Within r²SCAN+rVV10, a (11-20)-oriented CaNiO3 surface (space group #167) (5.3 Å slab) is found to have an ionisation energy of 6.0 eV.
The (010) surface of Sr2ZnNAs (space group P21/m) (8.0 Å film) was studied in hybrid DFT (HSE06), where its ionisation energy equals 3.8 eV.
Within SCAN, a (110)-oriented Mg2MnGaN4 surface (space group #31) (8.5 Å slab) is found to have an ionisation energy of 4.0 eV.
Within rev-vdW-DF2, a 2D sheet of BiSbSeTe2 (space group #8) (number of layers: 1) (remark: doubtful) is found to have an ionisation energy of 5.8 eV.
a (100)-oriented ZrTi2GeO8 surface (space group #35) (9.7 Å slab) was studied in HISS, where its ionisation energy equals 9.2 eV.
Within WC, a (100)-oriented Li2MgTiO4 surface (space group #119) (4.0 Å slab) is found to have an ionisation energy of 5.7 eV.
a (11-20)-oriented CsAcSSe surface (space group #160) (4.5 Å slab) was studied in DFT (r2SCAN), where its ionisation energy equals 4.7 eV.
Within hybrid DFT (HSE06), a 2D sheet of ScOI is found to have an ionisation energy of 6.4 eV.
Within BLYP, a slab model of the (001) surface of AgCl (around 8 angstroms thick, outermost silver swapped out for sodium) is found to have an ionisation energy of 5.0 eV.
a (100)-oriented Al5P4Sb surface (space group #82) (13.3 Å slab) was studied in hybrid DFT (HSE06), where its ionisation energy equals 5.3 eV.
Within HSEsol, the (11-20) surface of LuBiO2 (space group R-3m) (3.4 Å film) (remark: doubtful: this k-mesh is coarse for a metal) is found to have an ionisation energy of 4.0 eV.
a (110)-oriented CsTiSeS2 surface (space group #2) (13.7 Å slab) was studied in DFT-PBEsol, where its ionisation energy equals 4.1 eV.
a (100)-oriented Li3ClI2 surface (space group #44) (8.6 Å slab) was studied in BEEF-vdW, where its ionisation energy equals 6.8 eV.
Within hybrid DFT (HSE06), the (010) surface of CaCuBi (space group Pnma) (11.5 Å film) is found to have an ionisation energy of 3.6 eV.
Within HSE12s, a (11-20)-oriented KRhF6 surface (space group #148) (7.5 Å slab) is found to have an ionisation energy of 10.5 eV.
A 2D sheet of InClBr2 (space group #5) (N = 3 layers) was studied in DFT (LDA), where its ionisation energy equals 7.6 eV.